Relaxed structures from a DFT study of an O vacancy near the interface of SiO2 on relaxed Si0.25Ge0.75(001)

They can include metastable forms and reference structures, such as a clean host or a free molecule. Learned potentials proposed many of the starting structures, and made any amorphous part.

A periodic cell (Ge70H4O71Si66), relaxed in r2SCAN:
211
Lattice="11.2212 0 0 0 11.2212 0 0.0683 0.5976 30.4881" pbc="T T T"
O 10.607 5.56 0.115
O 11.124 0.359 0.331
O 3.57 11.18 0.383
Ge 6.679 1.194 0.498
Ge 1.686 7.455 0.503
O 5.339 9.334 0.502
Si 4.797 4.841 0.679
Si 6.669 6.415 0.711
Si 0.948 1.54 0.782
Si 10.068 10.411 0.793
Si 9.616 4.511 0.862
Si 5.874 8.388 1.733
Si 2.756 0.418 1.768
Ge 5.667 2.96 1.911
Ge 2.914 5.825 1.865
Ge 0.087 8.678 1.942
Ge 8.34 0.202 2.033
Ge 11.022 3.055 2.109
Ge 8.301 5.77 2.303
Ge 4.17 1.617 3.307
Ge 1.45 4.419 3.321
Ge 4.301 7.265 3.294
Ge 7.05 9.831 3.328
Ge 1.581 10.058 3.288
Ge 9.861 7.287 3.406
Ge 9.706 1.603 3.525
Ge 7.013 4.208 3.577
Ge 0.041 0.146 4.748
Ge 5.583 0.098 4.683
Si 2.825 3.013 4.745
Si 2.908 8.639 4.731
Ge 0.03 5.799 4.771
Ge 5.573 5.751 4.798
Si 8.482 8.618 4.826
Si 8.432 2.953 4.988
Ge 1.443 1.601 6.136
Ge 1.475 7.232 6.123
Ge 7.069 7.172 6.149
Ge 6.995 1.495 6.191
Si 4.177 4.362 6.173
Si 9.864 4.388 6.202
Si 4.23 9.978 6.152
Si 9.863 9.982 6.175
Ge 5.635 8.596 7.543
Ge 2.85 0.158 7.551
Ge 0.033 2.987 7.573
Ge 5.588 2.959 7.562
Ge 2.824 5.772 7.566
Ge 8.465 5.766 7.587
Ge 0.032 8.595 7.57
Ge 8.464 11.347 7.584
Ge 4.211 1.57 9.025
Ge 9.849 1.571 8.999
Ge 7.057 4.329 8.992
Ge 1.446 4.353 9.016
Ge 4.233 7.19 8.983
Ge 9.841 7.19 9.021
Ge 7.059 9.948 9.009
Ge 1.464 9.969 9.01
Si 2.85 2.982 10.418
Si 8.478 2.963 10.391
Ge 5.62 5.745 10.39
Ge 11.227 5.729 10.421
Si 2.867 8.574 10.403
Si 8.441 8.581 10.409
Ge 0.032 11.367 10.426
Ge 5.643 11.365 10.422
Ge 1.474 1.588 11.823
Ge 7.096 1.589 11.8
Si 9.832 4.312 11.796
Si 4.22 4.358 11.783
Ge 1.466 7.144 11.777
Ge 7.042 7.169 11.791
Si 4.248 9.94 11.78
Si 9.821 9.947 11.758
Ge 11.193 8.524 13.113
Ge 0.031 2.989 13.241
Ge 5.666 3.041 13.17
Ge 2.841 5.706 13.232
Ge 8.446 5.716 13.166
Ge 5.596 8.55 13.222
Ge 2.905 11.344 13.184
Ge 8.498 11.354 13.195
Ge 1.4 9.903 14.48
Ge 4.352 1.577 14.577
Ge 9.864 7.068 14.596
Ge 7.113 9.9 14.594
Ge 9.861 1.569 14.66
Ge 7.014 4.45 14.687
Ge 4.15 7.166 14.689
Ge 1.454 4.331 14.752
Si 2.892 2.84 16.036
Si 8.444 3.013 15.982
Si 2.659 8.54 16.012
Si 8.541 8.517 15.964
Ge 0.088 11.302 16
Ge 5.77 11.341 15.999
Ge 0.045 5.804 16.201
Ge 5.603 5.9 16.177
Ge 3.788 10.346 17.049
Si 2.054 0.837 17.135
Si 10.346 9.459 17.191
Si 7.236 1.535 17.314
Si 4.277 4.256 17.362
Ge 9.902 4.189 17.511
Si 7.089 7.403 17.472
Si 0.863 7.767 17.451
H 10.9 3.126 17.994
O 8.465 0.885 18.228
Si 5.554 2.616 18.517
O 3.292 5.054 18.459
O 7.809 6.333 18.452
O 6.506 8.577 18.487
H 3.995 10.013 18.523
O 9.883 9.902 18.712
O 1.877 0.798 18.798
O 4.415 1.509 18.956
O 1.046 7.595 19.118
Si 8.907 5.482 19.272
Si 9.024 11.105 19.369
Si 2.992 1.525 19.723
Si 2.413 4.582 19.734
O 0.883 5.074 19.658
O 2.428 3.008 19.897
O 6.191 3.151 19.905
O 9.982 6.516 19.927
Si 6.668 9.217 19.972
O 7.7 10.456 20.046
Si 0.368 6.536 20.188
O 10.013 0.665 20.407
O 8.14 4.775 20.518
O 5.225 9.743 20.525
O 5.576 5.453 20.95
Si 6.671 4.261 20.95
O 7.191 8.08 21.022
O 2.969 5.195 21.112
O 3.219 0.925 21.187
O 3.997 7.548 21.236
Si 4.239 6.008 21.649
Si 4.435 9.016 21.749
Si 10.556 11.642 21.923
O 3.115 9.799 22.235
O 0.936 11.425 22.17
O 6.743 3.526 22.364
O 9.807 10.298 22.365
Si 2.545 11.317 22.386
Si 0.468 6.68 22.635
Si 6.954 8.02 22.627
O 10.045 1.643 22.847
O 10.709 7.937 22.885
O 5.546 8.797 22.936
O 6.896 6.48 23.106
O 10.911 5.392 23.288
O 4.229 5.834 23.257
O 8.155 8.683 23.448
Si 9.709 9.075 23.387
O 1.84 6.862 23.521
O 3.072 0.641 23.815
Si 6.542 3.062 23.883
O 5.193 2.206 24.069
O 7.758 2.065 24.235
Si 9.366 1.988 24.276
Si 3.119 6.295 24.354
Si 7.127 5.927 24.619
O 9.909 3.43 24.718
Si 10.124 5.021 24.658
O 6.53 4.424 24.776
O 8.73 5.835 24.806
Si 4.055 1.387 24.87
O 10.13 9.482 24.87
O 2.757 5.015 25.262
O 3.794 7.418 25.316
O 9.726 0.852 25.359
O 6.413 6.996 25.622
O 3.15 2.456 25.664
Si 10.322 10.683 25.9
O 10.999 5.392 25.962
O 4.732 11.605 25.959
O 0.694 10.837 26.129
Si 5.06 7.601 26.33
Si 3.195 3.908 26.351
O 5.123 9.157 26.79
O 4.643 4.201 27.01
Si 4.499 10.6 27.222
O 9.616 10.236 27.29
Si 10.739 5.215 27.543
O 2.905 10.517 27.477
Si 1.42 11.105 27.549
O 2.183 3.911 27.587
O 4.878 6.724 27.683
O 1.286 1.458 27.835
O 9.231 5.703 27.91
O 10.925 3.668 28.049
Si 5.209 5.202 28.144
O 6.793 4.869 28.245
O 0.601 6.179 28.276
Si 1.143 2.967 28.36
O 5.111 11.14 28.644
Si 10.286 9.782 28.689
O 0.616 10.285 28.691
O 10.334 8.196 28.948
Si 8.059 5.518 29.008
Si 0.195 7.122 29.534
O 4.535 4.996 29.603
H 7.448 2.344 29.75
O 7.514 6.9 29.709
O 1.485 2.959 29.934
O 9.456 10.469 29.89
O 8.653 4.543 30.183
Si 5.11 11.359 30.277
H 2.754 9.077 30.459

A periodic cell (Ge70H4O71Si66, charge +1, net moment 1 μB), relaxed in r2SCAN:
211
Lattice="11.2212 0 0 0 11.2212 0 0.0683 0.5976 30.4881" pbc="T T T"
O 10.663 5.509 0.112
O 11.141 0.361 0.332
O 3.58 11.169 0.392
Ge 6.685 1.184 0.485
Ge 1.702 7.441 0.478
O 5.353 9.324 0.49
Si 4.808 4.834 0.672
Si 6.688 6.404 0.7
Si 0.959 1.542 0.792
Si 10.08 10.408 0.763
Si 9.639 4.491 0.851
Si 5.884 8.383 1.722
Si 2.769 0.41 1.773
Ge 5.678 2.953 1.907
Ge 2.921 5.819 1.86
Ge 0.1 8.669 1.921
Ge 8.35 0.196 2.019
Ge 11.025 3.045 2.13
Ge 8.326 5.765 2.291
Ge 4.18 1.62 3.304
Ge 1.458 4.418 3.317
Ge 4.303 7.265 3.282
Ge 7.063 9.829 3.317
Ge 1.582 10.05 3.277
Ge 9.873 7.288 3.391
Ge 9.703 1.593 3.523
Ge 7.027 4.21 3.561
Ge 5.594 0.1 4.685
Si 2.913 8.637 4.734
Ge 0.049 0.141 4.752
Si 2.835 3.015 4.751
Ge 0.038 5.802 4.775
Ge 5.582 5.759 4.794
Si 8.489 8.617 4.825
Si 8.432 2.953 4.994
Ge 1.45 1.603 6.133
Ge 1.483 7.234 6.122
Ge 7.077 7.174 6.147
Si 4.237 9.98 6.147
Ge 6.999 1.496 6.193
Si 4.189 4.367 6.168
Si 9.869 4.39 6.196
Si 9.869 9.981 6.172
Ge 2.858 0.161 7.56
Ge 0.04 2.99 7.581
Ge 5.592 2.966 7.577
Ge 2.835 5.777 7.577
Ge 8.471 5.77 7.597
Ge 0.039 8.599 7.584
Ge 5.642 8.6 7.553
Ge 8.472 11.348 7.595
Ge 4.215 1.576 9.032
Ge 9.854 1.579 9.003
Ge 7.062 4.336 8.998
Ge 1.453 4.359 9.018
Ge 4.239 7.198 8.989
Ge 9.846 7.195 9.026
Ge 1.47 9.976 9.016
Ge 7.062 9.955 9.014
Si 2.853 2.99 10.436
Si 8.482 2.972 10.41
Ge 11.235 5.739 10.438
Ge 5.626 5.756 10.411
Si 2.871 8.583 10.422
Si 8.445 8.589 10.426
Ge 0.038 11.378 10.443
Ge 5.648 11.374 10.441
Ge 1.476 1.599 11.838
Ge 7.099 1.6 11.814
Si 9.838 4.325 11.81
Si 4.224 4.369 11.796
Ge 1.472 7.153 11.791
Ge 7.046 7.182 11.807
Si 4.253 9.95 11.794
Si 9.826 9.959 11.768
Ge 11.198 8.537 13.133
Ge 5.671 3.055 13.192
Ge 8.454 5.732 13.189
Ge 5.599 8.563 13.247
Ge 2.91 11.357 13.206
Ge 8.504 11.366 13.217
Ge 0.036 3.004 13.266
Ge 2.846 5.717 13.256
Ge 1.405 9.916 14.497
Ge 4.355 1.593 14.595
Ge 9.871 7.085 14.617
Ge 7.12 9.913 14.614
Ge 9.865 1.585 14.681
Ge 7.019 4.469 14.706
Ge 4.151 7.18 14.711
Ge 1.458 4.348 14.777
Si 8.451 3.038 16.003
Si 8.547 8.533 15.988
Si 2.66 8.558 16.036
Ge 0.094 11.317 16.017
Ge 5.773 11.359 16.014
Si 2.901 2.857 16.058
Ge 0.049 5.824 16.23
Ge 5.607 5.915 16.2
Ge 3.795 10.364 17.065
Si 2.06 0.852 17.153
Si 10.345 9.483 17.22
Si 7.232 1.561 17.324
Si 4.278 4.279 17.392
Ge 9.907 4.211 17.542
Si 7.092 7.418 17.494
Si 0.864 7.793 17.482
H 10.91 3.147 18.012
O 8.466 0.911 18.223
Si 5.558 2.638 18.544
O 3.281 5.083 18.469
O 7.811 6.35 18.474
O 6.502 8.598 18.489
H 4.006 10.034 18.537
O 9.879 9.941 18.732
O 1.881 0.807 18.811
O 4.413 1.534 18.968
O 1.047 7.628 19.143
Si 8.912 5.509 19.303
Si 9.009 11.142 19.384
Si 2.989 1.547 19.738
O 0.882 5.113 19.686
Si 2.408 4.606 19.751
O 2.411 3.028 19.883
O 6.219 3.15 19.927
O 9.982 6.551 19.952
Si 6.654 9.244 19.976
O 7.671 10.496 20.037
Si 0.368 6.574 20.223
O 9.977 0.728 20.424
O 8.154 4.788 20.543
O 5.204 9.753 20.521
Si 6.689 4.263 20.978
O 5.588 5.449 20.965
O 7.184 8.112 21.024
O 2.981 5.197 21.128
O 3.223 0.955 21.202
O 4.004 7.549 21.258
Si 4.254 6.009 21.667
Si 4.423 9.029 21.755
Si 10.543 11.561 21.907
O 9.945 10.081 22.1
O 3.097 9.813 22.225
O 0.931 11.471 22.163
O 6.769 3.525 22.39
Si 2.537 11.336 22.388
Si 6.952 8.062 22.631
Si 0.485 6.66 22.68
O 5.54 8.831 22.941
O 9.918 1.371 22.975
O 6.91 6.523 23.111
O 10.679 7.83 23.087
O 10.976 5.319 23.27
O 4.254 5.819 23.272
Si 9.722 9.078 23.331
O 8.152 8.758 23.431
O 1.871 6.852 23.537
O 3.061 0.645 23.823
Si 6.519 3.078 23.911
O 5.139 2.268 24.081
O 7.682 2.036 24.307
Si 9.289 1.937 24.35
Si 3.147 6.282 24.369
O 9.861 3.406 24.609
Si 10.132 4.983 24.616
Si 7.156 5.948 24.614
O 10.124 9.741 24.716
O 6.542 4.454 24.784
O 8.763 5.839 24.771
Si 4.037 1.397 24.878
O 2.772 5.005 25.278
O 3.827 7.405 25.326
O 9.661 0.968 25.585
O 6.458 7.015 25.634
O 3.121 2.434 25.704
O 10.998 5.304 25.944
Si 10.306 10.757 25.919
O 4.738 11.607 25.948
O 0.68 10.9 26.145
Si 5.094 7.6 26.334
Si 3.194 3.896 26.368
O 5.141 9.158 26.796
O 4.648 4.181 27.019
Si 4.503 10.598 27.206
O 9.631 10.128 27.256
Si 10.742 5.18 27.526
O 2.909 10.503 27.459
O 2.189 3.916 27.613
Si 1.43 11.103 27.56
O 4.912 6.715 27.684
O 1.325 1.443 27.918
O 9.237 5.679 27.899
O 10.934 3.649 28.076
Si 5.22 5.189 28.14
O 0.597 6.174 28.238
O 6.799 4.84 28.257
Si 1.16 2.966 28.39
O 5.104 11.143 28.637
Si 10.295 9.742 28.674
O 0.624 10.247 28.679
Si 8.07 5.498 28.998
O 10.326 8.168 28.994
Si 0.21 7.089 29.518
O 4.541 4.995 29.603
H 7.455 2.346 29.745
O 7.528 6.883 29.703
O 9.472 10.474 29.859
O 1.496 2.991 29.97
O 8.667 4.532 30.183
Si 5.112 11.35 30.264
H 2.775 9.063 30.447

A periodic cell (Ge70H4O71Si66), relaxed in r2SCAN:
211
Lattice="11.2212 0 0 0 11.2212 0 0.0683 0.5976 30.4881" pbc="T T T"
O 10.649 5.507 0.11
O 11.139 0.36 0.323
O 3.575 11.171 0.39
Ge 6.683 1.189 0.496
Ge 1.698 7.441 0.498
O 5.349 9.327 0.493
Si 4.805 4.837 0.682
Si 6.679 6.408 0.709
Si 0.956 1.539 0.798
Si 10.079 10.41 0.773
Si 9.63 4.492 0.866
Si 5.88 8.384 1.728
Si 2.763 0.413 1.776
Ge 5.675 2.956 1.913
Ge 2.922 5.819 1.87
Ge 0.095 8.675 1.929
Ge 8.35 0.194 2.023
Ge 11.024 3.042 2.129
Ge 8.317 5.769 2.296
Ge 4.177 1.617 3.311
Ge 1.455 4.416 3.327
Ge 4.307 7.265 3.294
Ge 7.056 9.83 3.324
Ge 1.583 10.052 3.288
Ge 9.87 7.289 3.403
Ge 9.705 1.591 3.533
Ge 7.024 4.21 3.574
Ge 5.591 0.099 4.684
Si 2.913 8.638 4.733
Ge 0.046 0.141 4.752
Si 2.831 3.013 4.75
Ge 0.035 5.802 4.773
Ge 5.581 5.751 4.798
Si 8.488 8.619 4.824
Si 8.435 2.952 4.991
Ge 1.446 1.602 6.138
Ge 1.479 7.235 6.128
Ge 6.997 1.498 6.196
Si 4.183 4.365 6.176
Si 9.867 4.39 6.204
Ge 7.074 7.175 6.151
Si 4.234 9.981 6.154
Si 9.865 9.982 6.18
Ge 5.64 8.6 7.545
Ge 2.854 0.162 7.554
Ge 0.037 2.991 7.575
Ge 5.591 2.963 7.568
Ge 2.829 5.777 7.57
Ge 8.469 5.771 7.59
Ge 0.036 8.598 7.576
Ge 8.468 11.351 7.588
Ge 4.212 1.578 9.031
Ge 9.851 1.579 9.004
Ge 7.06 4.336 8.997
Ge 1.449 4.36 9.02
Ge 4.236 7.197 8.987
Ge 9.843 7.196 9.026
Ge 1.466 9.976 9.016
Ge 7.061 9.955 9.013
Si 2.852 2.991 10.424
Si 8.481 2.973 10.398
Ge 11.23 5.737 10.427
Ge 5.623 5.754 10.396
Si 2.87 8.583 10.409
Si 8.443 8.591 10.414
Ge 0.034 11.377 10.431
Ge 5.644 11.374 10.427
Ge 1.474 1.6 11.831
Ge 7.096 1.6 11.806
Si 9.833 4.325 11.805
Si 4.221 4.37 11.789
Ge 1.467 7.154 11.784
Ge 7.043 7.181 11.797
Si 4.25 9.951 11.787
Si 9.822 9.959 11.764
Ge 11.194 8.537 13.119
Ge 5.668 3.054 13.177
Ge 2.843 5.719 13.241
Ge 8.449 5.732 13.175
Ge 5.597 8.562 13.231
Ge 2.906 11.357 13.192
Ge 8.499 11.367 13.204
Ge 0.033 3.003 13.25
Ge 1.399 9.917 14.488
Ge 4.351 1.594 14.583
Ge 9.866 7.086 14.606
Ge 7.114 9.914 14.604
Ge 9.86 1.586 14.668
Ge 7.014 4.468 14.694
Ge 4.149 7.181 14.699
Ge 1.456 4.348 14.763
Si 2.896 2.858 16.046
Si 8.445 3.035 15.99
Si 8.544 8.534 15.977
Si 2.657 8.557 16.024
Ge 0.089 11.319 16.006
Ge 5.769 11.359 16.003
Ge 0.048 5.824 16.212
Ge 5.604 5.916 16.187
Si 2.055 0.854 17.141
Ge 3.789 10.366 17.054
Si 10.344 9.484 17.208
Si 7.23 1.56 17.315
Si 4.276 4.278 17.378
Ge 9.903 4.213 17.521
Si 7.09 7.418 17.483
Si 0.861 7.79 17.468
H 10.9 3.15 18.008
O 8.461 0.912 18.226
Si 5.554 2.638 18.53
O 3.282 5.076 18.469
O 7.808 6.357 18.474
O 6.501 8.597 18.488
H 3.996 10.037 18.529
O 9.88 9.939 18.726
O 1.875 0.814 18.805
O 4.411 1.531 18.958
O 1.041 7.619 19.136
Si 8.909 5.502 19.287
Si 9.011 11.14 19.376
Si 2.99 1.544 19.728
Si 2.411 4.601 19.748
O 0.883 5.101 19.686
O 2.42 3.025 19.901
O 6.196 3.15 19.925
O 9.979 6.536 19.953
Si 6.658 9.242 19.972
O 7.679 10.491 20.041
Si 0.366 6.564 20.212
O 9.981 0.722 20.421
O 8.148 4.778 20.527
O 5.21 9.756 20.525
Si 6.684 4.262 20.967
O 5.59 5.455 20.966
O 7.185 8.111 21.025
O 2.98 5.202 21.125
O 3.227 0.943 21.191
O 4.005 7.553 21.257
Si 4.253 6.012 21.664
Si 4.427 9.03 21.755
Si 10.547 11.569 21.904
O 9.939 10.098 22.125
O 3.101 9.812 22.231
O 0.936 11.469 22.162
O 6.767 3.528 22.383
Si 2.542 11.336 22.384
Si 6.954 8.061 22.631
Si 0.483 6.653 22.672
O 5.541 8.829 22.943
O 9.934 1.399 22.962
O 6.912 6.522 23.112
O 10.672 7.826 23.062
O 10.974 5.317 23.279
O 4.251 5.823 23.27
Si 9.723 9.073 23.336
O 8.151 8.757 23.434
O 1.866 6.852 23.535
O 3.065 0.65 23.818
Si 6.522 3.079 23.903
O 5.147 2.262 24.076
Si 9.297 1.94 24.344
O 7.691 2.041 24.293
Si 3.143 6.284 24.368
O 9.867 3.405 24.631
Si 10.133 4.984 24.629
Si 7.154 5.947 24.615
O 10.134 9.705 24.734
O 6.541 4.452 24.78
O 8.76 5.837 24.775
Si 4.042 1.398 24.877
O 2.772 5.007 25.277
O 3.824 7.408 25.323
O 9.658 0.946 25.56
O 6.453 7.015 25.631
O 3.128 2.441 25.698
Si 10.308 10.743 25.921
O 4.74 11.609 25.949
O 10.996 5.316 25.953
O 0.68 10.898 26.141
Si 5.09 7.602 26.335
Si 3.196 3.9 26.371
O 5.139 9.16 26.793
O 4.649 4.187 27.02
Si 4.504 10.602 27.213
O 9.631 10.132 27.262
Si 10.741 5.185 27.539
O 2.908 10.506 27.451
O 2.188 3.915 27.61
Si 1.429 11.106 27.558
O 4.907 6.716 27.682
O 1.324 1.448 27.902
O 9.234 5.679 27.905
O 10.934 3.649 28.073
Si 5.22 5.192 28.148
O 0.598 6.174 28.249
O 6.8 4.846 28.254
Si 1.159 2.966 28.393
O 5.102 11.144 28.64
Si 10.297 9.743 28.683
O 0.625 10.251 28.676
Si 8.067 5.501 29.01
O 10.333 8.168 28.989
Si 0.212 7.09 29.533
O 4.54 4.997 29.606
H 7.448 2.34 29.745
O 7.522 6.885 29.706
O 9.472 10.474 29.863
O 1.498 2.984 29.968
O 8.662 4.53 30.189
Si 5.112 11.355 30.275
H 2.766 9.057 30.445

A periodic cell (Ge70H4O71Si66, charge +2), relaxed in HSE06:
211
Lattice="11.2212 0 0 0 11.2212 0 0.0683 0.5976 30.4881" pbc="T T T"
O 10.638 5.493 0.173
O 11.149 0.336 0.345
Ge 6.668 1.191 0.509
O 5.373 9.305 0.482
O 3.576 11.127 0.461
Ge 1.706 7.441 0.557
Si 0.972 1.495 0.846
Si 4.798 4.839 0.77
Si 6.675 6.397 0.786
Si 10.075 10.396 0.769
Si 9.638 4.482 0.958
Si 5.874 8.389 1.748
Si 2.764 0.385 1.835
Ge 2.914 5.822 1.928
Ge 8.345 0.193 2.014
Ge 5.672 2.944 1.95
Ge 0.082 8.675 1.954
Ge 11.049 3.025 2.162
Ge 8.319 5.771 2.363
Ge 4.169 1.62 3.345
Ge 4.3 7.285 3.316
Ge 7.053 9.839 3.33
Ge 1.568 10.046 3.319
Ge 1.453 4.414 3.362
Ge 9.866 7.303 3.437
Ge 9.695 1.583 3.537
Ge 7.012 4.201 3.605
Ge 5.587 0.101 4.691
Si 2.905 8.646 4.75
Ge 0.035 0.147 4.759
Si 2.829 3.022 4.774
Ge 0.028 5.806 4.79
Ge 5.573 5.763 4.801
Si 8.477 8.636 4.837
Si 8.433 2.947 4.998
Ge 1.43 1.614 6.139
Ge 1.473 7.249 6.127
Ge 7.06 7.188 6.147
Ge 6.988 1.503 6.194
Si 4.176 4.385 6.178
Si 9.851 4.396 6.202
Si 4.223 9.995 6.156
Si 9.855 10.001 6.179
Ge 2.84 0.178 7.543
Ge 5.586 2.982 7.548
Ge 5.626 8.614 7.535
Ge 0.022 3.006 7.568
Ge 2.823 5.8 7.558
Ge 8.452 5.782 7.575
Ge 0.027 8.617 7.558
Ge 8.461 11.368 7.578
Ge 4.196 1.607 8.998
Ge 9.834 1.599 8.992
Ge 1.43 4.396 8.986
Ge 7.041 4.354 8.981
Ge 4.219 7.222 8.978
Ge 9.829 7.218 8.986
Ge 1.447 9.998 8.998
Ge 7.049 9.974 8.985
Si 2.832 3.033 10.367
Si 8.466 3 10.376
Ge 5.601 5.771 10.375
Ge 11.212 5.776 10.386
Si 2.849 8.614 10.387
Si 8.435 8.607 10.367
Ge 5.635 11.405 10.377
Ge 11.235 11.395 10.413
Ge 7.042 7.205 11.742
Si 4.238 9.996 11.728
Si 9.79 9.968 11.729
Ge 7.073 1.626 11.765
Ge 1.46 1.657 11.762
Si 4.178 4.391 11.753
Si 9.826 4.366 11.755
Ge 1.433 7.193 11.753
Ge 5.63 3.076 13.12
Ge 8.436 5.749 13.127
Ge 5.598 8.601 13.136
Ge 11.179 8.582 13.104
Ge 2.916 11.447 13.098
Ge 8.464 11.376 13.149
Ge 11.237 3.046 13.188
Ge 2.791 5.746 13.196
Ge 1.389 10.064 14.371
Ge 4.332 1.636 14.557
Ge 9.841 1.611 14.563
Ge 6.96 4.504 14.615
Ge 4.165 7.21 14.565
Ge 9.782 7.157 14.579
Ge 7.058 9.947 14.553
Ge 1.437 4.349 14.737
Si 8.327 2.959 15.838
Si 2.728 8.689 15.778
Ge 0.112 11.452 15.941
Si 2.907 2.918 16.03
Si 8.473 8.595 15.951
Ge 5.713 11.368 15.98
Ge 5.577 5.974 16.098
Ge 11.148 5.779 16.164
Si 10.303 9.616 17.047
Si 0.899 8.039 17.072
Ge 3.717 10.426 17.073
Si 2.048 0.978 17.168
Si 7.214 1.517 17.289
Si 4.336 4.318 17.33
Si 7.019 7.452 17.438
Ge 9.682 4.037 17.456
H 10.755 3.057 17.951
O 8.438 0.897 18.228
O 7.669 6.292 18.367
Si 5.6 2.676 18.48
O 3.462 5.128 18.503
O 6.475 8.581 18.517
H 3.92 9.989 18.524
O 9.945 9.969 18.615
Si 0.199 6.237 18.674
O 1.101 7.582 18.687
O 1.881 1.086 18.826
O 4.456 1.601 18.972
Si 8.756 5.441 19.176
O 0.954 4.962 19.277
Si 9.052 11.109 19.332
O 10.038 6.423 19.494
Si 2.487 4.7 19.708
Si 3.058 1.667 19.778
O 6.305 3.258 19.816
Si 6.69 9.218 19.992
O 7.783 10.398 20.038
O 2.669 3.181 20.127
O 10.026 0.652 20.397
O 8.071 4.972 20.571
O 5.289 9.821 20.568
Si 6.629 4.318 20.962
O 5.409 5.38 21.02
O 2.737 5.544 21.058
O 7.177 8.071 21.053
O 3.268 0.952 21.19
O 4.091 7.65 21.308
Si 4.127 6.096 21.666
Si 4.509 9.118 21.806
Si 10.599 11.593 21.888
O 0.977 11.502 22.143
O 6.745 3.519 22.339
O 3.171 9.866 22.287
O 10.022 10.133 22.254
Si 2.578 11.379 22.397
Si 6.972 8.043 22.66
O 10.698 7.716 22.845
O 9.964 1.486 22.87
O 5.622 8.895 22.993
O 6.884 6.517 23.182
O 4.079 5.858 23.264
Si 9.786 9.009 23.336
O 8.236 8.675 23.426
Si 0.387 6.618 23.46
O 10.977 5.194 23.57
O 3.036 0.69 23.847
Si 6.495 3.049 23.852
O 5.166 2.175 24.031
O 1.821 6.945 23.952
O 7.713 2.071 24.234
Si 9.286 1.797 24.301
Si 3.224 6.265 24.558
O 6.416 4.414 24.743
Si 7.106 5.877 24.662
O 8.7 5.603 24.825
O 10.328 9.32 24.8
Si 4.072 1.364 24.898
O 9.948 3.16 24.864
Si 10.051 4.74 24.883
O 9.527 0.566 25.299
O 2.816 4.975 25.386
O 3.945 7.378 25.442
O 6.524 6.961 25.72
O 3.224 2.429 25.751
Si 10.326 10.523 25.884
O 4.768 11.557 25.944
O 10.938 5.239 26.11
O 0.656 10.879 26.116
Si 3.242 3.852 26.477
Si 5.2 7.593 26.468
O 5.216 9.156 26.869
O 4.669 4.191 27.126
O 9.64 9.997 27.243
Si 4.516 10.588 27.239
O 2.909 10.463 27.388
Si 1.429 11.06 27.532
O 2.18 3.853 27.657
Si 10.739 5.12 27.721
O 5 6.711 27.797
O 1.327 1.396 27.888
O 9.233 5.617 28.028
O 10.947 3.58 28.201
Si 5.248 5.175 28.269
O 0.615 6.125 28.346
O 6.811 4.785 28.368
Si 1.181 2.887 28.456
O 0.634 10.192 28.634
Si 10.308 9.688 28.69
O 5.051 11.163 28.667
O 10.347 8.126 29.031
Si 8.062 5.456 29.133
Si 0.223 7.071 29.617
H 7.407 2.34 29.743
O 4.525 5.002 29.693
O 7.513 6.851 29.783
O 9.498 10.469 29.839
O 1.571 2.888 30.007
O 8.659 4.494 30.304
Si 5.1 11.345 30.31
H 2.762 9.049 30.467
